Calculated properties

We ran HSE06 on a single germanium vacancy near the boundary between SiO₂ and (001) Si₀.₅Ge₀.₅ pseudomorphically strained to silicon (3.3 Å into Si₀.₅Ge₀.₅ from interface 2, local environment 2 Ge + 2 Si) (remark: one site in one model; one charge is only metastable; a nearby site is lower; a lower state of another sort isn't counted; includes a wider rearrangement of the stack; its rebonding leaves an atom further out short of a bond; not converged with the cell's size; this method missed its lab check) and found that its transition level above valence band of Si0.5Ge0.5 (-1/-2) is 1.21 eV, its transition level below conduction band of Si0.5Ge0.5 (-1/-2) is -0.47 eV, its transition level above valence band of amorphous SiO2 (-1/-2) is 5.89 eV and its transition level below conduction band of amorphous SiO2 (-1/-2) is 1.58 eV. We ran LAK on r²SCAN geometries on a Zn atom (bonded to 4 O at 1.91 to 2.10 Å) in amorphous In-Zn mixed oxide with a molar In-to-Zn ratio of 1:1 (quenched structure 7, no defects) (remark: such values missed their lab check; a learned potential made the glass) and found that its quadrupole coupling C_Q of ⁶⁷Zn is 25.3 MHz. When the reaction AlMe3 → AlMe2* + Me* (dissociative adsorption) on bare Pd(111) (1.05 nm² cell) is calculated with r²SCAN+rVV10 (remark: r2SCAN+rVV10's magnetism here may be an artefact), the Bader charge of the reacting Al atom at the transition state is 2.21 e and the Bader charge of the reacting C atom at the transition state is -0.16 e. We ran rev-vdW-DF2 on the O in-diffusion saddle point at the (101̄0)-oriented Ru surface (adsorbed oxygen at 4.3 atoms per nm² (3 per cell), only the most loosely bound atom going subsurface, between its most favorable sites on the surface and at most 2.15 Å below it) (remark: the saddle leads to a state with another adatom moved) and found that its largest displacement of a host atom (in the cell, from all its O atoms together) is 1.14 Å and its strain energy of the host lattice (in the cell, from all its O atoms together) is 2.45 eV. We ran HSE06-D3(BJ)//r²SCAN+rVV10 on the ligand transfer F* + BFCl2 → Cl* + BF2Cl, which hands Cl to a top Zn atom (originally bonded to 4 F and 1 O) on fluorinated w-ZnO(101̄0) (11.9 F/nm²) (A = 1.34 nm² per surface cell) (remark: r2SCAN+rVV10 missed its lab check on barriers; a barrierless path may exist; the surface is metastable, as it has a lower form) and found that its activation barrier (from the adsorbed state) is 0.06 eV, its transition-state energy (relative to the separated reactants) is -1.03 eV, its reverse barrier (from the adsorbed products) is 1.11 eV and its overall barrier (largest rise from any state to a later one, desorption included) is 0.91 eV. We ran transition-state theory on r²SCAN+rVV10 on the reaction OH* + MeOH → OMe* + H2O (surface group's replacement) on β-phase Ga₂O₃(010) surface after hydroxylation, with areal densities of 5.8 nm⁻² for terminal OH and 5.8 nm⁻² for bridging OH (lateral cell area of 1.37 nm²) (remark: not checked against measurements; the barrier may be largely the molecule's release from another site; the products lie above the transition state) and found that its log10 of the rate of crossing the barrier in s⁻¹ (from the gas at 1 Torr, per free site, 200 °C) is 4.7, its log10 of the rate of crossing the barrier in s⁻¹ (from the gas at 1 Torr, per free site, 300 °C) is 4.1, its log10 of the rate of crossing the barrier in s⁻¹ (from the gas at 1 Torr, per free site, 400 °C) is 3.6, its log10 of the rate constant of crossing the barrier in s⁻¹ (from the adsorbed state, 100 °C) is 4.5, its log10 of the rate constant of crossing the barrier in s⁻¹ (from the adsorbed state, 200 °C) is 6.2 and its log10 of the rate constant of crossing the barrier in s⁻¹ (from the adsorbed state, 300 °C) is 7.3. We ran rev-vdW-DF2//r²SCAN+rVV10 on the reaction O(surface) + 2 HF(g) → 2 F(surface) + H2O(g) on fluorinated m-HfO₂(001) (7.6 bridging F nm⁻²) after exchange of 1.9 O nm⁻² for 2 F apiece (A = 1.05 nm² per surface cell) (remark: not checked against measurements; a rebuilt layer, which a real surface needn't reach; the starting surface has a lower form) and found that its mean reaction energy (from zero up to this coverage) is -1.70 eV and its mean reaction energy (from 0.9 per nm² up to this coverage) is -1.64 eV. When the reaction Si-O + H2S → Si-SH + H-O of one molecule with one Si-O bond in organosilicate glass (SiCOH) with CH3/Si = 1/3 (Si₃₀C₁₀O₅₅H₃₀ model) (molecular precursor state at one 126° Si–O–Si bridge selected for a low transition state, bond to be broken 1.63 Å, 4 O on the attacked Si, 2 Si on the leaving O) is calculated with r²SCAN+rVV10 (remark: the glass is a bond-switching model), the Bader charge of the attacked Si is 3.26 e, the Bader charge of the leaving O is -1.63 e, the Bader charge of the molecule's S is 0.05 e and the Bader charge of the transferred H is -0.02 e. We ran optB88-vdW//rev-vdW-DF2 on surface reaction SiH₃CH₃* → CH₃* + SiH₃* over Si-terminated tetragonal MoSi₂(112) pre-covered by 4.0 adsorbed PF₃ per square nanometre (lateral cell area: 1.24 nm²) (remark: the same calculation in rev-vdW-DF2 missed its lab check on clean surfaces' barriers; the surface itself rearranges; the layer rearranges into a lower form than its reference; the layer has a lower arrangement that the search missed; counts from the reactant's rearranged layer; the top may be too high, as its layer is in a higher form than the reactant's; the search may have missed a lower arrangement of the layer; only an estimate, as no saddle converged) and found that its activation barrier from the adsorbed reactant is 2.20 eV. When the removal of one surface atom as SiF(g) on Si(100) 2×1 with both atoms of every dimer bearing one Br, and F in place of 0.8 Br per nm² (A = 1.18 nm² per surface cell) is calculated with RPBE//r²SCAN+rVV10 (remark: not checked against measurements; an upper bound), the removal energy (at the easiest site found, with any ligands taken from the surface) is 5.11 eV. When an ordered monolayer of the alcohol C18H38O (R-OH → RO* + ½ H2, R = octadecyl) on bare Ta(110) (5.21 molecules per nm², 2 per cell) is calculated with rev-vdW-DF2, the number of gauche bonds in the tails is 0 per cell, the mean number of bonds to the surface is 3 per molecule and the mean bond length from the molecule's O to the surface's Ta is 2.24 Å. We ran binary-encounter-Bethe (BEB) theory on G0W0 levels//ωB97X-D3(BJ) on gaseous PdCp(allyl) (name: (allyl)(cyclopentadienyl)palladium) (remark: not checked against measurements) and found that its total electron-impact ionization cross section at 50 eV is 26.7 Å², its total electron-impact ionization cross section at 70 eV is 27.9 Å², its total electron-impact ionization cross section at 100 eV is 27.0 Å², its total electron-impact ionization cross section at 200 eV is 21.5 Å², its total electron-impact ionization cross section at 500 eV is 12.7 Å² and its total electron-impact ionization cross section at 1000 eV is 7.68 Å². When Hf-O bond breaking by aqueous H₂O₂ in the Hf(OSiH₃)₂(OH)-OSiH₃ cluster model of Hf silicate without splitting the etchant's O-O bond (1 M etchant, 3 extra explicit solvent waters, competing path to the lowest found, bond from metal to incoming group forms first) is calculated with ωB97M-V/C-PCM//B3LYP-D4 (remark: this method missed its lab check; the metal has fewer neighbors than in many solids, so may react far more easily than its film; the metal may hold too few waters; ωB97M-V's barriers on metals are below measured ones; forms with a further bridge, which can be much lower, were left out), the Gibbs energy barrier at 25 °C (largest rise from the reactants or any minimum reached first) is 66.6 kJ/mol. When oxygen vacancy in amorphous In–Mg–O (In:Mg = 5:1) is calculated with r²SCAN (remark: a learned potential made the glass; not checked against measurements; the RPA puts such levels lower in energy; leaves out sites that trap nothing; some of its traps are shallow in r2SCAN, and may ionise in a larger cell), the standard deviation over sites of the transition level (+2/0) is 0.35 eV, the standard deviation over sites of the transition level (+2/0, after any downhill hop at each charge) is 0.29 eV and the standard deviation over sites of the transition level (+2/0, with both charges kept at one site) is 0.27 eV. We ran r²SCAN+rVV10 on the reaction Sn-O + H2 → Sn-H + H-O of one molecule with one Sn-O bond in vitreous SnO₂ (product state at one 2.05 Å bond chosen for a low-energy transition state, attacked Sn bonded to 5 O, leaving O bonded to 3 Sn at 102° and 131° to that bond) (remark: a learned potential made the glass; other bonds change too; reducing the cations instead may be far more favourable; the attacked bond doesn't fully break) and found that its distance from the attacked Sn to the leaving O is 2.09 Å, its distance from the attacked Sn to the molecule's attacking H is 1.74 Å, its distance from the molecule's attacking H to the transferred H is 3.00 Å and its distance from the leaving O to the transferred H is 1.09 Å. We ran r²SCAN ΔSCF on r²SCAN+rVV10 geometries on an O atom (in C10H10O3Y; bonded to O and C; one of 2 alike) of the adsorbed product of the step O-Y(C5H5)2* + O3 → O-Y(C5H5)(C5H5O3)* (earlier: YCp3 binds at O-H and loses Cp as CpH) on α-cristobalite SiO₂(101) surface with 4.9 single silanol groups per nm² (adsorbed at a surface density of 0.61 × 10¹⁴ per cm²) (remark: not checked against measurements; the product may have lower forms; less sure, as electrons probably drifted into a level that the hole pulls down) and found that its core-level O 1s binding-energy shift (relative to O bonded to O in gaseous O3) is -2.95 eV and its final-state (screening) part of the O 1s shift (relative to O bonded to O in gaseous O3) is -1.83 eV. We ran LAK on r²SCAN geometries on a Zn atom (bonded to 3 O; 3.94 Å from the defect) at an O vacancy holding one H (charge +1; as H on metal; the missing O was bonded to 1 In and 3 Zn; nearest metals Zn at 1.8 Å, In at 2.1 Å, Zn at 2.5 Å, Zn at 2.6 Å and Zn at 2.9 Å) in amorphous In-Zn mixed oxide with a molar In-to-Zn ratio of 1:3 (remark: such values missed their lab check; a learned potential made the glass) and found that its quadrupole coupling C_Q of ⁶⁷Zn is 48.2 MHz. When a Zn atom (bonded to 4 O; 3.73 Å from the defect) (the higher in shift of 2 such) at interstitial H (charge -1; as H on metal; nearest metals Ga at 1.6 Å, In at 1.9 Å, Zn at 2.7 Å, Zn at 3.0 Å and Ga at 3.2 Å) in a-InGaZnO (In:Ga:Zn = 2:1:3) is calculated with r²SCAN (remark: not checked against measurements; a learned potential made the glass; usually not the lowest form at this charge; without the cell's charged background, about 0.2 eV higher per unit of positive charge; with the core hole its sign may differ), the initial-state Zn 1s binding-energy shift (relative to its element's mean in the defect-free film) is -0.22 eV and the initial-state Zn 1s binding-energy shift (relative to the same atom without the defect) is -0.22 eV. We ran HSE06 on the point defect Nb_{Ge} in diamond-cubic Ge (Fd3̄m) (most favourable atomic arrangement for each defect charge) (remark: a charge isn't stable at this strain) and found that its transition level above the valence band top at +2% biaxial strain in the (001) plane in the most favourable orientation (0/-1) is -0.010 eV. We ran HSE06 on r²SCAN+rVV10 geometries on polar orthorhombic (Pca21) HfO₂ with La on 6.25% of the cation sites and compensating vacancies on 1.56% of the O sites (in-plane cell vectors of the polar phase's (001) plane scaled by -1% biaxial strain, own orientation of lowest energy, one special quasi-random Hf₃₀La₂O₆₃ cell) (remark: not checked against measurements) and found that its calculated band gap (counting any defect levels) is 5.1 eV. We ran harmonic transition-state theory on r²SCAN+rVV10//rev-vdW-DF2 on the reaction chd* → cyclo[CH2CHCHCHCHCH]* + H* on Mo(110) precovered with 2.3 (EtCp) per nm² (1.75 nm² cell, chd: 1,3-cyclohexadiene) (remark: the same calculation in rev-vdW-DF2 missed its lab check on clean surfaces' barriers; any barrier to entering the layer is left out; may be too fast, as any rise to the separated fragments isn't counted) and found that its log10 of the reaction probability per collision from the gas (300 °C, if the layer doesn't block it) is 0.0. When Ni(iPr-dad)2 adsorbed on Ni(111) (iPr-dad: 1,4-diisopropyl-1,4-diazabutadiene) is calculated with optB88-vdW//rev-vdW-DF2 (remark: the same calculation in rev-vdW-DF2 missed its lab check on binding energies), the harmonic free energy of adsorption at 10 Pa (200 °C) is -1.32 eV, the harmonic free energy of adsorption at 10 Pa (300 °C) is -0.95 eV and the harmonic free energy of adsorption at 10 Pa (400 °C) is -0.59 eV. When AlClI₃* dissociation to AlClI₂* + I* on the (110) face of Al-terminated D0₂₃ (ZrAl3-type) ZrAl₃ is calculated with optB88-vdW//rev-vdW-DF2 (remark: the same calculation in rev-vdW-DF2 missed its lab check; an earlier saddle may be higher), the activation barrier from the adsorbed reactant is 0.05 eV. When an O atom (bonded to 1 Ga and 3 Zn; 3.63 Å from the defect) at an O vacancy (charge +2; the missing O was bonded to 1 Ga and 3 Zn; nearest metals Ga at 2.1 Å, Zn at 2.4 Å, Zn at 2.4 Å, Zn at 2.6 Å and Zn at 3.3 Å) in amorphous Ga-Zn mixed oxide with a molar Ga-to-Zn ratio of 1:2 is calculated with r²SCAN (remark: such values missed their lab check; a learned potential made the glass; includes a lasting rearrangement of the glass), the quadrupole coupling C_Q of ¹⁷O is -2.82 MHz and the field-gradient asymmetry η is 0.48.